Simulation summary

1. calcium bismuth tantalate (space group Cmc21): r2SCAN meta-GGA calculated E_gap 3.45 eV
2. intermetallic Ca3Au4 (space group R-3), (4-3-11)-oriented surface: r2SCAN meta-GGA surface formation energy 0.73 J m⁻²
3. WC-type vanadium nitride (space group P-6m2), (10-11)-oriented surface: DFT (PBEsol) surface formation energy 3.38 J m⁻²
4. Ba3O5Sc2Te (space group P4/mmm): r2SCAN meta-GGA heat of formation -3.21 eV per atom
5. intermetallic ZrTaNi6 (space group Pmma), (011)-oriented surface, non-spin-polarized: r2SCAN meta-GGA surface formation energy 2.32 J m⁻²
6. barium tantalum oxide Ba3Ta4O12 (space group P4/mmm): r2SCAN meta-GGA B0 204 GPa
7. As2Ga4O9 (space group Pbam), ion: Cu, by: interstitial, directions: 1: r2SCAN (on a learned potential's structures, which DFT didn't relax again where its forces were small, with any size correction from that potential's own relaxations) lowest energy barrier for long-range migration of interstitial Cu 1.34 eV
8. intermetallic ZrTaTc2 (space group Fm-3m): r2SCAN meta-GGA magnetization M 0.00 μ_B/atom
9. Bi4Sb2Se3 (space group P-3m1): HSE06+D3 calculated minimum vertical gap between the valence and conduction bands 0.76 eV, bandgap calculated with spin–orbit coupling (SOC) 0.00 eV, density ρ 8.57 g/cc, ΔE vs. competing phases 57 meV atom⁻¹
10. niobium trialuminide (space group Pm-3m): r2SCAN meta-GGA modulus of rigidity 77 GPa, Young's modulus E 195 GPa
11. tantalum chromium nitride Ta3Cr3N (space group Fd-3m): r2SCAN+rVV10 mean atomic volume 13.2 Å3/atom
12. tantalum aluminum carbide Ta3AlC (space group Cmcm), oxygen interstitial defect: r2SCAN meta-GGA binding energy for single-O insertion 2.74 eV, ΔV_rel(O_i) 7.3 Å3, change in the cell's net magnetic moment due to a single oxygen interstitial 0.00 μB
13. scandium indium oxide Sc2In4O9 (space group P-3c1): derived from HSE06, and from the study of doping limits (r2SCAN, against HSE06's band edges) energy difference between the n-type and p-type doping limits 3.68 eV
14. chalcopyrite ZnGeSb2 (space group I-42d), (110) surface: r2SCAN meta-GGA (remark: on (110), O next to Ge, H to Sb) activation barrier Ea for dissociative adsorption of H2O(g) calculated with the r2SCAN functional 0.42 eV, DFT-r2SCAN reaction barrier for H2O dissociation from the adsorbed molecular precursor 1.06 eV, r2SCAN saddle-point energy for H2O dissociation 0.424 eV, final-state energy for H2O dissociation onto adjacent sites (r2SCAN) -0.55 eV
15. ordered Mg0.5Zn0.5Se (space group P-4m2): r2SCAN+rVV10 modulus of rigidity 22 GPa, Young's modulus E 58 GPa
16. Mg15O48RuSi16 (space group Cm): r2SCAN meta-GGA modulus of rigidity 121 GPa, Young's modulus E 307 GPa